{"formula": "lead sulfide", "sg": "Pnma", "xc": "r²SCAN+rVV10 shifted to the HSE06 gap", "computed absorption onset energy minus bandgap [eV]": 0.14, "lowest photon energy with direct absorption coefficient α_dir ≥ 10 μm⁻¹ [eV]": 2.25, "direct optical absorption coefficient α at λ = 589 nm [per μm]": 4.5, "ideal solar cell efficiency for a 0.5 μm thick absorber with direct absorption only [%]": 23.9}
{"formula": "PtCrGeO6", "sg": "P42nm", "xc": "r²SCAN shifted to the HSE06 gap", "computed absorption onset energy minus bandgap [eV]": 0.02, "lowest photon energy with direct absorption coefficient α_dir ≥ 10 μm⁻¹ [eV]": 1.60, "direct optical absorption coefficient α at λ = 589 nm [per μm]": 43, "ideal solar cell efficiency for a 0.5 μm thick absorber with direct absorption only [%]": 30.5}